First-principles data

crystal	space group	functional	bulk modulus K [GPa]
Nb4VW3Al4	P2/m	MACE-MPA-0 (machine-learned potential)	174
AuGaTe2	I-42d	DFT (PBEsol)	55
NiRh3Al8	Pm-3m	PET-OMat-S (machine-learned potential)	121
Be2Zn2SeTe3	Cm	DFT (PBEsol)	58
Cd3Hg2STe4	R3m	DFT (PBEsol)	44
ordered ZnS0.6Te0.4	Imm2	Stillinger-Weber (force field)	94
BaCdOS	P63mc	PET-OMAD-S+D3(BJ) (machine-learned potential)	59
Y3Co2Ga	P4/mmm	r2SCAN meta-GGA	72
Ba2Pt3	R-3m	DFT (PBEsol)	68
AgCuZnPbTe4	I-4	DFT (PBEsol)	48
Bi2Sb4As3Se3	P-1	r2SCAN meta-GGA	46
BiGaO2S	P4mm	SevenNet-l3i5 (machine-learned potential)	86
SrPd2As2	Fmmm	r2SCAN meta-GGA	90
NiAlSb	F-43m	HSE06 hybrid DFT	115
CsIrTe2	R-3m	SevenNet-l3i5 (machine-learned potential)	48
TaW2Ti	Imm2	MACE-MPA-0 (machine-learned potential)	232
CaCdH2O2F2	Pm	DFT (PBEsol)	76
HfZr3W4N4	I4mm	MACE-MPA-0 (machine-learned potential)	302
AuPbSb	F-43m	DFT (PBEsol)	73
AuBiO2	C2/m	DFT (PBEsol)	67
Ba2Zn2AsSbF2	P4mm	DFT (PBEsol)	51
In2GaAlP4	P-4m2	PET-OMAD-S (machine-learned potential)	72
InGa5TlSb7	R3m	PET-OMat-S+D3(BJ) (machine-learned potential)	46
TiOs2Sn	Fm-3m	SevenNet-l3i5 (machine-learned potential)	251
WRu2Ir	Ama2	MACE-MPA-0 (machine-learned potential)	387
HfMo3Ga2C2	P3m1	SevenNet-l3i5 (machine-learned potential)	164
Ca4ClF3At4	I-42m	rVV10	26
hexagonal InGaO3	-	DFT-LDA	204
ordered W0.25Mo0.75N	P-3m1	HSE06 hybrid DFT	406
TaNb2AsP2	Imm2	DFT (PBEsol)	199
chalcopyrite MgSnAs2	I-42d	DFT (PBEsol)	51
LiBeP	F-43m	DFT (PBEsol)	79